Simulation summary

1. Sr2Ga3Sn (space group P6/mmm): r2SCAN middle principal plasma frequency normalised by the highest 0.83, flat-surface absorptance averaged over the solar spectrum 55 %, luminous transmittance in daylight (200 nm film) 0.00 %, LSPR quality factor −ε′/ε″ (λ = 555 nm) 0.09, reflectivity R(λ = 555 nm) 54 %, ΔR between polarizations at 555 nm 30 points
2. V2Mn3Ga (space group Cmmm): r2SCAN middle principal plasma frequency normalised by the highest 0.98, flat-surface absorptance averaged over the solar spectrum 48 %, luminous transmittance in daylight (10 nm film) 21 %, LSPR quality factor −ε′/ε″ (λ = 633 nm) 0.00, reflectivity R(λ = 633 nm) 50 %, ΔR between polarizations at 633 nm 2 points
3. Zr5S2 (space group C2/c): r2SCAN middle principal plasma frequency normalised by the highest 0.95, flat-surface absorptance averaged over the solar spectrum 42 %, luminous transmittance in daylight (10 nm film) 20 %, LSPR quality factor −ε′/ε″ (λ = 633 nm) 0.00, reflectivity R(λ = 633 nm) 57 %, ΔR between polarizations at 633 nm 6 points
4. NiAs-type titanium(II) sulfide: r2SCAN+rVV10 middle principal plasma frequency normalised by the highest 0.99, flat-surface absorptance averaged over the solar spectrum 41 %, luminous transmittance in daylight (10 nm film) 28 %, LSPR quality factor −ε′/ε″ (λ = 1550 nm) 0.28, reflectivity R(λ = 1550 nm) 72 %, ΔR between polarizations at 1550 nm 1 points
5. ordered Mn2Ga0.5Al2.5 (space group P4/mmm): r2SCAN middle principal plasma frequency normalised by the highest 1, flat-surface absorptance averaged over the solar spectrum 38 %, luminous transmittance in daylight (200 nm film) 0.00 %, LSPR quality factor −ε′/ε″ (λ = 555 nm) 0.17, reflectivity R(λ = 555 nm) 59 %, ΔR between polarizations at 555 nm 11 points
6. HfNiGa (space group P-62m): r2SCAN middle principal plasma frequency normalised by the highest 0.16, flat-surface absorptance averaged over the solar spectrum 45 %, luminous transmittance in daylight (10 nm film) 16 %, LSPR quality factor −ε′/ε″ (λ = 633 nm) 0.00, reflectivity R(λ = 633 nm) 53 %, ΔR between polarizations at 633 nm 6 points
7. La5CuBi3 (space group P6_3/mcm): r2SCAN middle principal plasma frequency normalised by the highest 0.47, flat-surface absorptance averaged over the solar spectrum 56 %, luminous transmittance in daylight (200 nm film) 0.00 %, LSPR quality factor −ε′/ε″ (λ = 555 nm) 0.00, reflectivity R(λ = 555 nm) 40 %, ΔR between polarizations at 555 nm 2 points
8. pentatungsten trisilicide (space group I4/mcm): r2SCAN middle principal plasma frequency normalised by the highest 1, flat-surface absorptance averaged over the solar spectrum 39 %, luminous transmittance in daylight (10 nm film) 22 %, LSPR quality factor −ε′/ε″ (λ = 250 nm) 0.0323, reflectivity R(λ = 250 nm) 47 %, ΔR between polarizations at 250 nm 3 points
9. TiTe5 (space group Cmcm): r2SCAN middle principal plasma frequency normalised by the highest 0.97, flat-surface absorptance averaged over the solar spectrum 49 %, luminous transmittance in daylight (10 nm film) 31 %, LSPR quality factor −ε′/ε″ (λ = 633 nm) 0.00, reflectivity R(λ = 633 nm) 47 %, ΔR between polarizations at 633 nm 25 points
10. MnCo5Ga6 (space group P4/mmm): r2SCAN middle principal plasma frequency normalised by the highest 1, flat-surface absorptance averaged over the solar spectrum 48 %, luminous transmittance in daylight (200 nm film) 0.00 %, LSPR quality factor −ε′/ε″ (λ = 555 nm) 0.00, reflectivity R(λ = 555 nm) 47 %, ΔR between polarizations at 555 nm 2 points
11. Bi5Fe2O12 (space group C2/m): r2SCAN (remark: only rough, in a semimetal) middle principal plasma frequency normalised by the highest 0.64
12. Sc2TaCo3 (space group Cmmm): r2SCAN middle principal plasma frequency normalised by the highest 0.85, flat-surface absorptance averaged over the solar spectrum 50 %, luminous transmittance in daylight (10 nm film) 22 %, LSPR quality factor −ε′/ε″ (λ = 633 nm) 0.00, reflectivity R(λ = 633 nm) 45 %, ΔR between polarizations at 633 nm 0 points
13. Fe2TiAl (space group Fm-3m): r2SCAN middle principal plasma frequency normalised by the highest 1, flat-surface absorptance averaged over the solar spectrum 46 %, luminous transmittance in daylight (10 nm film) 15 %, LSPR quality factor −ε′/ε″ (λ = 532 nm) 0.00, reflectivity R(λ = 532 nm) 56 %, ΔR between polarizations at 532 nm 0 points
14. MoRu3 (space group P-6m2): r2SCAN middle principal plasma frequency normalised by the highest 1, flat-surface absorptance averaged over the solar spectrum 28 %, luminous transmittance in daylight (200 nm film) 0.00 %, LSPR quality factor −ε′/ε″ (λ = 555 nm) 0.07, reflectivity R(λ = 555 nm) 69 %, ΔR between polarizations at 555 nm 4 points
15. Sr4Zn3Ge (space group Pmm2): r2SCAN middle principal plasma frequency normalised by the highest 0.84, flat-surface absorptance averaged over the solar spectrum 45 %, luminous transmittance in daylight (200 nm film) 0.00 %, LSPR quality factor −ε′/ε″ (λ = 555 nm) 0.25, reflectivity R(λ = 555 nm) 45 %, ΔR between polarizations at 555 nm 22 points
16. TaGe (space group P2_13): r2SCAN middle principal plasma frequency normalised by the highest 1, flat-surface absorptance averaged over the solar spectrum 48 %, luminous transmittance in daylight (10 nm film) 24 %, LSPR quality factor −ε′/ε″ (λ = 633 nm) 0.00, reflectivity R(λ = 633 nm) 49 %, ΔR between polarizations at 633 nm 0 points
17. Ti4MoTe4 (space group I4/m): r2SCAN+rVV10 (remark: only rough, in a semimetal) middle principal plasma frequency normalised by the highest 0.89
18. Ca3ZnAl (space group Cmcm): r2SCAN middle principal plasma frequency normalised by the highest 0.99, flat-surface absorptance averaged over the solar spectrum 34 %, LSPR quality factor −ε′/ε″ (λ = 1550 nm) 0.83, reflectivity R(λ = 1550 nm) 78 %, ΔR between polarizations at 1550 nm 5 points
19. CaAl4 (space group I4/mmm): r2SCAN middle principal plasma frequency normalised by the highest 1, flat-surface absorptance averaged over the solar spectrum 39 %, luminous transmittance in daylight (10 nm film) 12 %, LSPR quality factor −ε′/ε″ (λ = 633 nm) 0.00, reflectivity R(λ = 633 nm) 60 %, ΔR between polarizations at 633 nm 5 points
20. La2BiO5 (space group P21/c): r2SCAN (remark: only rough, in a semimetal) middle principal plasma frequency normalised by the highest 0.42
21. ThGeS (space group I4/mmm): r2SCAN+rVV10 middle principal plasma frequency normalised by the highest 1, flat-surface absorptance averaged over the solar spectrum 52 %, luminous transmittance in daylight (10 nm film) 40 %, LSPR quality factor −ε′/ε″ (λ = 633 nm) 0.00, reflectivity R(λ = 633 nm) 40 %, ΔR between polarizations at 633 nm 3 points
22. TaMoN (space group P4/nmm): r2SCAN middle principal plasma frequency normalised by the highest 1, flat-surface absorptance averaged over the solar spectrum 43 %, luminous transmittance in daylight (200 nm film) 0.00 %, LSPR quality factor −ε′/ε″ (λ = 555 nm) 0.00, reflectivity R(λ = 555 nm) 55 %, ΔR between polarizations at 555 nm 0 points
23. C14 ScFe2: r2SCAN middle principal plasma frequency normalised by the highest 1, flat-surface absorptance averaged over the solar spectrum 42 %, luminous transmittance in daylight (10 nm film) 21 %, LSPR quality factor −ε′/ε″ (λ = 633 nm) 0.00, reflectivity R(λ = 633 nm) 57 %, ΔR between polarizations at 633 nm 2 points
24. La2MgN2 (space group I4/mmm): r2SCAN middle principal plasma frequency normalised by the highest 0.53, flat-surface absorptance averaged over the solar spectrum 57 %, luminous transmittance in daylight (10 nm film) 65 %, LSPR quality factor −ε′/ε″ (λ = 633 nm) 0.00, reflectivity R(λ = 633 nm) 43 %, ΔR between polarizations at 633 nm 60 points